DFT results

compound & space group & case & method & remark & result \\
\hline
monoclinic SnHgSeTe & Pm, no. 6 & Ga(Hg) defect (next to 1 Se and 5 Te), -1.6% biaxial strain in the (100) plane ({100} in the parent tetragonal cell), 1/8 doping & rVV10 & - & lattice constant a 4.395 Å; lattice constant b 4.261 Å; lattice constant c 12.33 Å; mean distance from the doped site to its 6 nearest neighbours 2.993 Å; change in volume per atom -0.780 % \\
B2NP & R3m & (11-20) surface, 8.7 Å film & HSE06 hybrid DFT & - & electron affinity 4.2 eV \\
tetragonal Sr2TiZrO6 & P4/mmm, no. 123 & - & DFT (PBEsol) & - & theoretical band gap 2.3 eV \\
MgMnGe & - & (001) film, about 13 Å thick, with Al for the outermost Mg & DFT (PBE) & - & work function 4.5 eV \\
trigonal Al6SbAs5 & P31m, no. 157 & (10-10) surface plane, 18.3 Å thick layer & DFT (PBE) & doubtful: it includes the strain energy of another functional's geometry & surface energy 0.7 J/m² \\
orthorhombic TaWMo & Cmmm, no. 65 & - & SevenNet-0 (machine-learned potential) & - & energy of mixing from W2Mo and Ta2Mo in the Fmmm structure -126.3 meV/atom \\
tetragonal TiSiO4 & I4_1md, no. 109 & - & DFT (PBE) & - & hole mass (harmonic mean over directions) 1.657 m_e \\
trigonal Ag3Cu4Al3 & P3m1, no. 156 & Pt(Cu) defect (site 3 of 4), doped with 25% platinum & DFT (PBE) & - & density of states within about 0.4 eV of the Fermi level 0.309 states/eV per atom \\
triclinic Re3Te2Se2Br & P-1, no. 2 & ultrathin sheet, 1 monolayer & DFT (PBE) & - & theoretical band gap 0.8 eV \\
hexagonal MoN & P6_3/mmc, no. 194 & (11-20) surface plane, 4.3 Å thick layer & r2SCAN meta-GGA & - & surface energy 2.6 J/m² \\
Cd5S2Se2Te & Imm2 & (100) surface, 6.4 Å film & DFT (PBEsol) & - & electron affinity 4.1 eV \\
monoclinic HfZr2Ti3N6 & C2/m, no. 12 & - & optB88-vdW & - & density of states within about 0.4 eV of the Fermi level 0.379 states/eV per atom \\
rhombohedral Li7SbO6 & R3, no. 146 & neutral V(Li) defect (site 3 of 3), 28-atom host supercell & DFT (PBEsol) & doubtful & net spin moment of the cell 0.999 μB; largest spin moment on one atom 0.130 μB \\
rhombohedral TlIn & R-3m, no. 166 & Cd(Tl) defect, doped with 25% cadmium & DFT-LDA & - & density of states within about 0.4 eV of the Fermi level 0.420 states/eV per atom \\
LaCu2In & Fm-3m & Pd substituting for Cu, 1 in 16 & r2SCAN meta-GGA & - & density of states within about 0.4 eV of the Fermi level 0.438 states/eV per atom \\
rhombohedral ordered InP0.4As0.6 & R3m, no. 160 & (11-20) surface plane, 6.4 Å thick layer & DFT-LDA & doubtful: it includes the strain energy of another functional's geometry & surface energy 0.7 J/m² \\
monoclinic Hf3S4Se2 & C2/m, no. 12 & - & PET-MAD-S 1.6+D3(BJ) (machine-learned potential) & - & volume 23 Å³ per atom \\
rhombohedral Bi2S3 & R-3m, no. 166 & Sb(S) defect (3-fold site), doped with 16.7% antimony & DFT-LDA & - & theoretical gap between filled and empty levels 0.000 eV \\
HfReSi & P31m & - & optB88-vdW & - & density of states within about 0.4 eV of the Fermi level 0.284 states/eV per atom \\
GeSe & - & ultrathin sheet & DFT (PBE) & doubtful & lattice constant b 4.296 Å \\
InGaAs2 & P3m1 & (11-20) surface, 8.4 Å film & DFT (PBE) & - & surface energy 0.4 J/m² \\
hexagonal CoAg & P-6m2, no. 187 & (11-20) surface plane, 7.9 Å thick layer & DFT-LDA & - & work function 4.6 eV \\
orthorhombic WPtPd & Imm2, no. 44 & neutral W(Pd) defect, (001) biaxial strain ε = -1.2% (indexed on the ordered crystal's axes), 27 atoms per cell, elemental reference states & DFT (PBEsol) & - & formation energy 1.1 eV \\
triclinic NaCuCo2O4 & P-1, no. 2 & - & r2SCAN meta-GGA & doubtful & electron effective mass 0.95 electron masses \\